At the r2SCAN+rVV10 level, a 4-layer stack of H-MoTe2 in AbA BcB AbA BcB stacking (sites lettered from the bottom, anions in capitals, in an applied vertical field D/ε0, positive upward, atoms held fixed, steps are vacuum above minus below, without the applied field's own drop) (remark: not checked against measurements) shows a step in electrostatic potential at an applied E-field of 2 V nm⁻¹ of 4988.9 mV.
At the r2SCAN+rVV10 level, parallel-stacked bilayer InSe in the AbbA BccB configuration (sites lettered from the bottom, anions in capitals, in an applied vertical field D/ε0, positive upward, atoms held fixed, steps are vacuum above minus below, without the applied field's own drop) (remark: not checked against measurements) shows a step in electrostatic potential at an applied E-field of 2 V nm⁻¹ of 2873.2 mV.
At the DFT-LDA level, an α-In2Se3-type monolayer of Ga2Se3 in its polar form (the polar form is taken with its fourfold metal below and sixfold above, in an applied vertical field D/ε0, positive upward, atoms held fixed, steps are vacuum above minus below, without the applied field's own drop) (remark: not checked against measurements) shows a step in electrostatic potential at an applied E-field of 2 V nm⁻¹ of 427.2 mV.
At the DFT-LDA level, the SeWS/SWSe bilayer of Janus WSSe in the AbA BcB configuration (sites lettered from the bottom, anions in capitals, in an applied vertical field D/ε0, positive upward, atoms held fixed, steps are vacuum above minus below, without the applied field's own drop) (remark: not checked against measurements) shows a step in electrostatic potential at an applied E-field of 2 V nm⁻¹ of 2063.6 mV.
At the r2SCAN+rVV10 level, few-layer MoSe2 (N = 3) with an AbA-BcB-CaC stacking pattern (sites lettered from the bottom, anions in capitals, in an applied vertical field D/ε0, positive upward, atoms held fixed, steps are vacuum above minus below, without the applied field's own drop) (remark: not checked against measurements) shows a step in electrostatic potential at an applied E-field of 2 V nm⁻¹ of 3246.9 mV.
According to DFT-LDA, bilayer SnS2 stacked AbC AcB with one layer rotated in plane by 180° (sites lettered from the bottom, anions in capitals, in an applied vertical field D/ε0, positive upward, atoms held fixed, steps are vacuum above minus below, without the applied field's own drop) (remark: not checked against measurements) has a step in electrostatic potential at an applied E-field of 2 V nm⁻¹ of 1980.4 mV.
At the r2SCAN+rVV10 level, a 4-layer stack of WSe2 in AbA BcB AbA BcB stacking (sites lettered from the bottom, anions in capitals, in an applied vertical field D/ε0, positive upward, atoms held fixed, steps are vacuum above minus below, without the applied field's own drop) (remark: not checked against measurements) shows a step in electrostatic potential at an applied E-field of 2 V nm⁻¹ of 4392.1 mV.